Computed values

Compound  System  Theory  Remark  Core-level Hf 4f7/2 binding energy (from the vacuum level of the adsorbate-free surface, calibrated to one measured line) [eV]
hydroxylated monoclinic HfO₂(1̄11) surface (2.3 terminal OH/nm², 2.3 bridging OH/nm²)  surface Hf atom (bonded to 6 O, and to Cl of the adsorbate; 1.6 Å below the adsorbate-free surface's top heavy atom) beside the adsorbed product of the step O-H* + HfCp2Cl2 → O-Hf(C5H5)2Cl* + HCl, coverage 0.76 per nm²  HSE06 ΔSCF on r2SCAN+rVV10 geometries  its lab check passed, but had no case like this; its calibration, in a metal, may not carry over; the product may have lower forms; less sure for a transition metal in a compound  21.59
SiO₂(101) (α-cristobalite, single SiOH: 4.9 nm⁻²)  Hf atom (in Cl3H2HfO3Zr; bonded to 2 O and 3 Cl) of the adsorbed product of the step Zr-O-H* + HfCl4 → Zr-O-HfCl3* + HCl (earlier: ZrCl4 binds at O-H and loses Cl as HCl, then H2O replaces the grafted group's Cl with OH, releasing HCl (three times)), coverage 0.61 per nm²  r2SCAN ΔSCF on r2SCAN+rVV10 geometries  its lab check passed, but had no case like this; its calibration, in a metal, may not carry over; the product may have lower forms; less sure for a transition metal in a compound  23.01